Computed values

According to revPBE+D3, AlInB6N4P4 (Pm) (remark: doubtful: it includes the strain energy of another functional's geometry) has a mixing energy relative to InB3N2P2 and AlB3N2P2 in the P21/m structure of 13.68 meV/atom.